ordered AlAs0.875Sb0.125 (#146) by LDA -> formation energy -0.29 eV/atom
Sn2Cd4Se3Te3 (Cm) by PBEsol -> formation energy -0.30 eV/atom
Ni5In2Sn (#139) by r2SCAN -> formation energy -0.03 eV/atom
Co2AlGe (Fm-3m) by PET-OMat-S (machine-learned potential) -> formation energy -0.34 eV/atom
LaAlC (#63) by rMS-RPBEl (remark: doubtful: it includes the strain energy of another functional's geometry) -> formation energy -0.29 eV/atom
Sr2Pt3AuPb4 (#115) by SevenNet-l3i5 (machine-learned potential) -> formation energy -0.49 eV/atom
PtWTe4 (#166) by r2SCAN+rVV10 -> formation energy -0.08 eV/atom
NbW3Se7Te (#156) by HSE06+D3(BJ) (remark: doubtful: it includes the strain energy of another functional's geometry) -> formation energy -0.62 eV/atom
Pd3Sn4 (R-3m) by HSE06 (remark: doubtful: it includes the strain energy of another functional's geometry) -> formation energy -0.54 eV/atom
RbCoO6Cl (#149) by r2SCAN -> formation energy -0.40 eV/atom
Mn2Co3Sn (P-3m1) by MACE-MPA-0 (machine-learned potential) -> formation energy -0.08 eV/atom
NbMoC2 (#189) by PBEsol -> formation energy -0.21 eV/atom
Co5Cu (P-6m2) by HSE06 (remark: doubtful: it includes the strain energy of another functional's geometry) -> formation energy 0.07 eV/atom
Ru2Cu7 (#71) by optPBE-vdW (remark: doubtful: it includes the strain energy of another functional's geometry) -> formation energy 0.10 eV/atom
Rb2PbBr4 (#12) by r2SCAN+rVV10 (remark: doubtful: it includes the strain energy of another functional's geometry) -> formation energy -1.76 eV/atom
NaBeSb (#129) by SevenNet-0 (machine-learned potential) -> formation energy -0.20 eV/atom
CsNa2As (#59) by MACE-MPA-0 (machine-learned potential) -> formation energy -0.38 eV/atom
SnGe5SeTe5 (#8) by PBEsol -> formation energy -0.14 eV/atom
ordered Ta0.3Nb0.7 (#12) by PET-MAD-S 1.6 (machine-learned potential) -> formation energy 0.00 eV/atom
V6O (#162) by HSE06 -> formation energy -0.46 eV/atom
Cs2GaH4F (#123) by HSE06 -> formation energy -0.68 eV/atom
TiMo3As8 (Pm) by PBEsol -> formation energy -0.27 eV/atom
Ca4HgSe5 (R-3m) by PBEsol -> formation energy -1.62 eV/atom
LaY3Zn3Ga (#166), R-3m configuration, 25% heteroatomic pairs by HSE06 (remark: doubtful: it includes the strain energy of another functional's geometry) -> formation energy -0.45 eV/atom